Task: estimate the PBEsol result for CsKNb2N4 [F-43m] (remark: doubtful).
Answer: hole effective mass m_h* harmonically averaged over directions 0.472 mₑ

Q: What does PBEsol give for ordered CdSe0.25Te0.75 [P3m1, #156]?
A: The hole effective mass m_h* harmonically averaged over directions is 0.137 mₑ.

Q: What does WC give for GdLuO3 [P-3m1] (2 + 2 superlattice)?
A: The hole effective mass m_h* harmonically averaged over directions is 0.992 mₑ and the largest atomic spin magnetic moment is 6.879 Bohr magnetons.

Task: estimate the PBEsol result for AgAuAl2S4 [P3m1] (1 + 1 superlattice).
Answer: hole effective mass m_h* harmonically averaged over directions 0.763 mₑ

Task: estimate the PBEsol result for Bi2TaNbO8 [P-1] (2 + 2 superlattice).
Answer: hole effective mass m_h* harmonically averaged over directions 0.881 mₑ

Q: What does TASK give for Li2SiS3 [Cc] (remark: doubtful)?
A: The hole effective mass m_h* harmonically averaged over directions is 2.340 mₑ.

Task: estimate the BEEF-vdW result for ordered Ga2Se2Te0.5S0.5 [Imm2, #44] ((1+1) SL).
Answer: hole effective mass m_h* harmonically averaged over directions 0.479 mₑ and median optical excitation energy 5.074 eV

Q: What does r2SCAN+D3(BJ) give for ordered Cd0.5Hg0.5CN2 [P-3m1, #164] ((3+3) SL)?
A: The hole effective mass m_h* harmonically averaged over directions is 1.596 mₑ.

Q: What does HSE06 give for ordered AgAl0.5Ga0.5S2 [P3m1, #156] ((2+2) SL)?
A: The hole effective mass m_h* harmonically averaged over directions is 0.651 mₑ.

Q: What does HLE17 give for HfZrO4 [P21] (4 + 4 superlattice) (remark: doubtful)?
A: The hole effective mass m_h* harmonically averaged over directions is 2.855 mₑ.

Task: estimate the TASK result for CaPb2Se3 [Immm].
Answer: hole effective mass m_h* harmonically averaged over directions 0.283 mₑ

Q: What does r2SCAN give for RhBiS [P213]?
A: The hole effective mass m_h* harmonically averaged over directions is 0.385 mₑ.